First-principles data

Q: What does DFT-PBEsol give for Ti3Fe6InGa2 (Immm)?
A: The volume per atom is 12 Å^3/atom.

Q: What does DFT-PBEsol give for TaTiN<sub>2</sub> (P-62m, No. 189)?
A: The lowest optical-branch frequency at the BZ center (negative for an imaginary mode) is 159.6 cm^-1, the basal-plane ρ<sub>e</sub>-ph at 300 K is 19.32 μΩ·cm, the ρ<sub>c</sub> (phonon-limited, 300 K) is 49.75 μΩ·cm, the electron-phonon coupling parameter is 0.426 and the 300 K electron mean free path is 4.466 nm.

Q: What does DFT (r2SCAN) give for Al2Te3 (Cc) (at 0.5 GPa)?
A: The calculated E<sub>g</sub> (direct) is 1.923 eV.
When Al2Te3 (hexagonal, P63mc) at ambient pressure is measured, the band gap is 2.2 eV.

Task: estimate the rigid-ion Morse (force field) result for Zn<sub>2</sub>Sn<sub>2</sub>GeO<sub>8</sub> (C2, No. 5) (remark: doubtful: the cell and its end members may not have kept one structure).
Answer: mixing enthalpy with respect to C2/m Zn<sub>2</sub>Ge<sub>3</sub>O<sub>8</sub> and C2/m Zn<sub>2</sub>Sn<sub>3</sub>O<sub>8</sub> 19.23 meV/atom

Q: What does hybrid DFT (HSE06) give for NbWMo<sub>2</sub> (Imm2, No. 44)?
A: The E<sub>form</sub> is -0.1 eV atom⁻¹.

Q: What does DFT (r2SCAN) give for Cd<sub>2</sub>SnPbGe<sub>2</sub>P<sub>2</sub>As<sub>2</sub> (P1, No. 1) (biaxial ε<sub>∥</sub> = -0.8%, (100) plane)?
A: The density of electronic states g(E) within roughly 0.2 eV on either side of the Fermi level is 0.059 states/eV per atom, the strain energy per atom is 0.978 meV/atom and the mean in-plane stress (negative in compression) is -0.827 GPa.

Task: estimate the hybrid DFT (HSE06) result for ZrGa<sub>2</sub>Al (P4/mmm, No. 123).
Answer: elastic modulus C<sub>33</sub> 175.2 GPa, elastic modulus C<sub>44</sub> 49.33 GPa, ν<sub>VRH</sub> 0.316, speed of sound (longitudinal, polycrystalline) 5.062 km s⁻¹, speed of sound (shear waves, polycrystal) 2.623 km s⁻¹ and Debye temperature from elastic wave velocities 339.4 K

Q: What does hybrid DFT (HSE06) give for In4AuCu (I422)?
A: The density of electronic states g(E) within roughly 0.2 eV on either side of the Fermi level is 0.282 states/eV per atom.